PBE run on ordered AlTa0.5Nb0.5O4 (Cm) (remark: doubtful) finished: electron band mass = 2.83 mₑ
optB88-vdW run on HfSSe (P2/m), sheet, 3 layers finished: electron band mass = 0.34 mₑ